Simulation summary

| Compound | Space group | Case | Theory | Remark | Result |
|---|---|---|---|---|---|
| a-InZnO (In:Zn = 1:1) | - | O atom (neighbours Zn at 2.02 Å (which has 3 O), Zn at 2.03 Å (5 O), In at 2.06 Å (5 O), In at 2.15 Å (5 O); 2.67 Å from the defect) at an O vacancy (charge 0; the missing O was bonded to 3 In and 1 Zn; nearest metals Zn at 1.8 Å, In at 2.0 Å, In at 2.5 Å, In at 2.7 Å and Zn at 2.8 Å), broadened by 1 eV, energy scale aligned to the experimental peak of ZnO | r2SCAN with half a core hole | not checked against measurements; a learned potential made the glass | O K-edge absorption cross section at the 1st of 5 peaks 0.78 Mb; σ<sub>abs</sub> at O K-edge peak 2 of 5 0.88 Mb; σ<sub>abs</sub> at the 3rd of 5 O K-edge peaks 1.08 Mb; σ<sub>peak</sub> (O K-edge, peak 4 of 5) 0.51 Mb; σ<sub>peak</sub> (O K-edge, peak 5 of 5) 0.42 Mb |
| gas-phase reaction SiH2Br2 → SiHBr + HBr | - | - | PBE0-D3(BJ)//ωB97M-V | not checked against measurements; the saddle lies below the separated products | Δ‡H at 298 K (one step) 253.5 kJ mol⁻¹ |
| *CH<sub>3</sub>NCH<sub>2</sub> → *CH<sub>3</sub>NCH + *H on the Hf/N-terminated HfN(100) facet | - | - | optB88-vdW//rev-vdW-DF2 | the same calculation in rev-vdW-DF2 missed its lab check; the program warned about an electronic state | forward barrier E<sub>a</sub>,fwd, referenced to the adsorbed reactant 0.72 eV; energy of the activated complex relative to the reactant in the gas phase -1.43 eV |
| Si-alloyed SrHfO<sub>3</sub> perovskite with 1 Si on the Hf sublattice per 8 formula units | - | relaxed to zero stress, R-3 symmetry, referred to the pseudocubic cell with a ≤ b ≤ c | DFT-LDA | the same calculation in r2SCAN+rVV10 missed its lab check | ω<sub>soft</sub> (E ∥ a) 73 cm^-1; soft-mode frequency (E ∥ b) 73 cm^-1; soft-mode wavenumber along c 73 cm^-1; soft-mode fraction of the ionic dielectric constant along a 0.14; soft-mode fraction of the ionic dielectric constant along b 0.14; soft-mode fraction of the ionic dielectric constant along c 0.14 |
| amorphous Ga-Zn oxide (Ga:Zn = 1:1) | - | O atom (bonded to 1 Ga and 2 Zn; 2.99 Å from the defect) (the higher in shift of 2 such) at an O vacancy holding one H (charge -1; as H on metal; the missing O was bonded to 2 Ga and 2 Zn; nearest metals Zn at 1.9 Å, Ga at 2.1 Å, Ga at 2.1 Å, Zn at 2.2 Å and Zn at 3.2 Å) | r2SCAN meta-GGA | not checked against measurements; a learned potential made the glass; metals trap two of the electrons, and in HSE06 such forms are almost never as stable as charge +1; without the cell's charged background, about 0.2 eV higher per unit of positive charge; with the core hole its sign may differ | initial-state oxygen 1s core-electron binding energy minus its mean value in the film without defects -0.18 eV; O 1s binding energy shift in the initial-state approximation, relative to the same atom without the defect 0.04 eV |
| gas-phase reaction AlH3(C2H4) → AlH3 + C2H4 | - | - | ωB97M(2)//PBE0-D3(BJ) | this method missed its lab check | bond-breaking enthalpy at 298 K 42.0 kJ mol⁻¹ |
| reaction CBrI(g) + e⁻ → CBr⁺(g) + I(g) + 2e⁻ | - | - | B2GP-PLYP-D3(BJ)//ωB97X-D3(BJ) | this method's mean absolute error is over its lab check's limit | thermochemical threshold at 0 K 10.71 eV |
| As<sub>2</sub>Se<sub>3</sub> | #12 | S substitutional on Se (S<sub>Se</sub>), Wyckoff position 4i, 3-fold coordinated by As at 2.64 Å on average, chemical potentials chosen to minimize the formation energy, μ_S = -0.36 eV and μ_Se = -0.2 eV referenced to the elements | r2SCAN+rVV10 with HSE06 band edges | not checked against measurements | formation energy E<sub>f</sub> of the defect with charge +2 for a Fermi level at the top of the valence band 0.51 eV; formation energy E<sub>f</sub> of the defect with charge 0 for a Fermi level at the top of the valence band 0.14 eV; formation energy E<sub>f</sub> of the defect with charge -2 for a Fermi level at the top of the valence band 1.89 eV; defect formation enthalpy with the Fermi energy at midgap 0.14 eV |
| δ-Ni<sub>2</sub>Si(100) (axes b < a < c), Ni-terminated, with an atomic O adlayer | - | A = 1.05 nm² | r2SCAN+rVV10//rev-vdW-DF2 | not checked against measurements; the surface itself rearranges; at best metastable in rev-vdW-DF2; may include the slab's own magnetism; may be far too high, as forms that rebuild the surface were set aside | integral formation energy per adsorbate at 15.3 nm⁻², referred to gaseous O<sub>2</sub> -2.50 eV |
| Ni<sub>2</sub>Al<sub>3</sub> | #164 | interstitial N (N<sub>i</sub>) | r2SCAN meta-GGA | not checked against measurements | ΔE<sub>f</sub> relative to the most stable N site (Ni-rich limit set by E<sub>f</sub> = 0 for a native defect) 0.00 eV; ΔE<sub>f</sub> relative to the most stable N site (Al-rich limit set by E<sub>f</sub> = 0 for a native defect) 0.86 eV; ΔE<sub>f</sub> relative to the most stable N site (midpoint chemical potentials) 0.37 eV |
| hydroxylated monoclinic ZrO2(-111), with 4.5 bridging OH per nm² | - | bis(2,4-dimethylpentadienyl)ruthenium adsorbed, 1.33 nm² cell | r2SCAN+rVV10 | not checked against measurements | ΔE<sub>ads</sub> for the molecularly adsorbed state (negative = stable) -1.11 eV |
| thermal ALD of Al3Ti on Al-terminated Al3Ti(110) from Ti(CH3)2Cp2, then Al(N(CH3)2)3, then H2 | - | doses: 10 Pa for 2 s then 100 Pa for 10 s then 100 Pa for 10 s, with 5 s purges | a mean-field microkinetic model on optB88-vdW//rev-vdW-DF2 (worse than guessing on published processes) | this model missed its lab check; the model has no sink for the precursor's carbon, so any that stays limits growth; saturation is unsure, as dense layers rebuild the surface; no growth of Al3Ti, with solid AlN favoured; that may be false, as this functional puts deposition too far uphill; not yet steady | net areal density of Al atoms added per cycle at 300 °C 0.0082 atoms/nm²; net areal density of Ti atoms added per cycle at 300 °C 0.00 atoms/nm²; net areal density of Al atoms added per cycle at 400 °C 0.20 atoms/nm²; net areal density of Ti atoms added per cycle at 400 °C 0.00 atoms/nm² |
| amorphous InGaZnO_x (In/Ga/Zn molar ratio 4/1/1) | - | In atom (bonded to 6 O at 2.07 to 2.38 Å), no defects, quench #4 | LAK on r2SCAN geometries | such values missed their lab check, which had only other elements; a learned potential made the glass | ¹¹⁵In C_Q 246 MHz |
| La,Ti-codoped polar orthorhombic (Pca2_1) ZrO<sub>2</sub> with La on 6.25% and Ti on 3.12% of the cation sites and compensating vacancies on 1.56% of the O sites | - | stress-free, one Zr<sub>29</sub>La<sub>2</sub>TiO<sub>63</sub> SQS, most favourable unconstrained ferroelectric reversal path identified in a cell of 32 f.u. | r2SCAN meta-GGA | not checked against measurements | energy barrier for polarization reversal 12.8 meV per formula unit |
| initially bare Al(110), after adsorbing 8.9 F per nm² | - | removal of one surface atom as AlF(g), 0.90 nm² cell | RPBE//r2SCAN+rVV10 | not checked against measurements; a rebuilt layer, which a real surface needn't reach; an upper bound | energy of removal at the most favourable site found, using surface ligands where any are needed 2.04 eV |
| Cu | #225 | free-standing (110) slab, 0.76 nm thick,, thickness: 6 atomic layers, adsorbate: O (ordered, top side only), coverage: 5.5 atoms/nm² | RPBE on rescaled r2SCAN geometries | not checked against measurements | oxygen adsorption energy ΔE<sub>ads</sub> per adatom (referenced to ½ O<sub>2</sub>, negative if favorable, without zero-point correction) -1.27 eV |